{"formula": "GaHfAs", "sg": "P4/nmm", "xc": "r²SCAN", "heat of formation [eV/atom]": -0.65}